Calculated properties

## W3NiB3 (Cmcm, No. 63)
DFT-r2SCAN results
density: 14.85 g/cm³
cohesive energy: 7.17 eV/atom
states at Fermi level: 0.281 per eV per atom

## CsFeNbSe4 (I-4, No. 82)
DFT-r2SCAN results
density: 4.37 g/cm³
energy above competing phases: 47 meV/atom

## CaCoO3 (Pnma, No. 62)
DFT-r2SCAN results
largest atomic moment: 0.79 μB
magnetisation: 0.23 T

## LiTlCl2 (Cmcm)
DFT-r2SCAN results
bulk modulus: 24 GPa